First-principles data

Zn0.267Mg0.733SiAs2 in No. 122, randomly substituted solid solution | r2SCAN meta-GGA | mean nearest neighbour distances (Mg–As): 2.60 Å | mean nearest neighbour distances (Zn–As): 2.49 Å
cubic double perovskite WMgBa2O6, (100) surface plane, O termination above 2 Ba, from the bulk band edges | r2SCAN meta-GGA | electron affinity: 0.91 eV
monoclinic NaSbF4 in No. 14 | r2SCAN+rVV10 | nearest neighbours (Sb–F): 1.97 Å | nearest neighbours (Na–F): 2.24 Å
tetragonal CuZrSi2 in No. 129, (102) surface plane, CuSi termination above Zr | r2SCAN meta-GGA | surface energy: 1.72 J/m²
monoclinic C4H4BrN2NaO3 in No. 15 | r2SCAN+rVV10 with HSE06 band edges (remark: only lower bounds) | n type limit below conduction band: 1.76 eV
hexagonal diamond Si in No. 194, interstitial hydrogen, at the defect's most favorable μ limit | r2SCAN with HSE06 band edges | formation energy with Fermi level at valence band top (charge +1): 1.78 eV | formation energy with Fermi level at valence band top (charge 0): 2.70 eV | formation energy with Fermi level at valence band top (charge -1): 2.80 eV
tetragonal Mg2K2AsP in No. 99, vacant arsenic site | r2SCAN+rVV10 with HSE06 band edges | unpaired electrons (charge +2): 1 | unpaired electrons (charge +1): 0.00 | unpaired electrons (charge 0): 1
BaZn2(PO4)2 in P21/c, Cl on O's site, site 4e at 0.44 0.65 0.62 | HSE06 hybrid DFT | transition level above valence band (+1/-1): 3.94 eV | transition level below conduction band (+1/-1): 2.17 eV